crystal  space group  case  method  remark  result
moncheite (PtTe2)  -  +1% uniaxial strain along [11-20], other dimensions held  HSE  -  min. optical phonon freq. at Γ (imag. as negative) 113.6 cm-1
CaInLaGa  F-43m, cubic  -  PET-OMat-S (machine-learned potential)  -  isotropic shear modulus μ (Hill approximation) 16.83 GPa; isotropic Young's modulus in the Voigt–Reuss–Hill (VRH) scheme 44.30 GPa; elastic constant C11 49.40 GPa; elastic constant C12 35.51 GPa; elastic constant C44 29.99 GPa; polycrystalline Poisson's ratio ν (Hill average) 0.316
Mg6SeTe5  R3, rhombohedral  +2% biaxial strain in the (10-10) plane  BEEF-vdW  -  calculated minimum direct band gap 2.073 eV
VAl  Cmmm, orthorhombic  -  HSE  doubtful: it includes the strain energy of another functional's geometry  formation energy -0.34 eV per atom
FeCoB2  Imm2, orthorhombic  -  MACE-MPA-0 (machine-learned potential)  without LO-TO splitting  highest-frequency Γ mode without LO–TO splitting 714 cm-1
Al6P5As  P3m1, trigonal  -  LDA  -  calculated minimum direct band gap 2.148 eV
Rb2KTlI4  P2/m, monoclinic  -  HSE  -  calculated bandgap 4.27 eV
ordered MoS0.5SeTe0.5  R3m, rhombohedral  +2.4% biaxial strain in the (0001) plane  MACE-MPA-0+D3(BJ) (machine-learned potential)  -  atomic volume 20.8 A^3/atom
YTeBr  P4/nmm, tetragonal  -  HSE  -  calculated bandgap 1.38 eV
TaNb3CN  Cm, monoclinic  on the lattice of TaMo3CN  r²SCAN  -  density of states N(E) averaged over approximately E_F ± 0.2 eV 0.597 states/eV per atom; direction-averaged ω_p 5.121 eV; bulk resistivity × MFP, directional mean 9.078 10⁻¹⁶ Ω m²
YVN2  R-3m, rhombohedral  -  HSE  -  calculated bandgap 0.00 eV
ZrRh3  R-3m, rhombohedral  -  mBEEF  -  calculated bandgap 0.00 eV